Computed values

GGA-PBEsol run on tetragonal copper zinc hafnium selenide (Cu2ZnHfSe4) (No. 121) finished: volume = 22.4 Å³ per atom
r²SCAN run on tetragonal Nb4Ru3Al intermetallic (No. 123) finished: density of states within about 0.2 eV of the Fermi level = 0.939 states/eV per atom
HSE run on cubic lead titanium fluoride (PbTiF6) (No. 225), same cell size and shape as CaTiF6 (remark: without LO-TO splitting) finished: highest zone-center phonon = 741 cm⁻¹
HISS run on tetragonal BeCdSnSiP4 (No. 82) finished: calculated smallest direct gap = 2.412 eV
optB88-vdW run on W2S3Te (Pm) finished: electron effective mass = 0.56 electron masses
r²SCAN run on orthorhombic Ti3Zn2Cd intermetallic (No. 65) finished: density = 6.502 g/cm³, mean distance to the nearest neighbour = 2.809 Å, lattice constant a = 4.034 Å, lattice constant b = 12.06 Å, lattice constant c = 4.061 Å, mean distance from the Cd site to its 12 nearest neighbours = 2.878 Å
SCAN+rVV10 run on tetragonal Tl2PtIBr5 (No. 107) (remark: doubtful) finished: electron effective mass = 0.38 electron masses
HSE run on triclinic Bi3SbSi2O10 (No. 1) (remark: doubtful: it includes the strain energy of another functional's geometry) finished: energy of mixing from Bi2SiO5 and Sb2SiO5 in the Cmc21 structure = 2.326 meV/atom
HSE run on CsKNaLuF6 (I-4) finished: density = 4.549 g/cm³, mean distance to the nearest neighbour = 2.322 Å, lattice constant a = 6.271 Å, lattice constant c = 8.985 Å, mean distance from K to its 8 nearest neighbours = 2.987 Å, mean distance from Cs to its 8 nearest neighbours = 3.095 Å
LDA run on rhombohedral Ge2STe (No. 160), pressurized to 4 GPa finished: volume = 20.5 Å³ per atom
GGA-PBEsol run on orthorhombic NbZr2CN2 (No. 44) finished: longitudinal speed of sound in a polycrystal = 8.192 km/s, transverse speed of sound in a polycrystal = 4.786 km/s, elastic Debye temperature = 697.9 K
LDA run on cubic Ba4TeS3 (No. 221) (remark: doubtful: it includes the strain energy of another functional's geometry) finished: energy of mixing from BaTe and BaS in the Fm-3m structure = 74.49 meV/atom
GGA-PBEsol run on rock-salt ScN (Fm-3m), +1.5% uniaxial strain along [111] finished: lowest optical phonon at the zone centre (negative if imaginary) = 292.2 cm⁻¹
PBEsol+DMFT run on cubic Ni2SiO4 (No. 227), biaxially strained by +1.5% in the (111) plane finished: largest lasting moment of a d shell in the paramagnet = 1.885 μB, largest instantaneous moment of a d shell = 1.915 μB
GW (G0W0 from HSE06) run on kesterite Ag2ZnSnTe4, biaxially strained by +0.75% in the (001) plane finished: calculated band gap = 0.96 eV
r²SCAN run on TiTa2Si6 (C222) finished: density of states within about 0.2 eV of the Fermi level = 0.228 states/eV per atom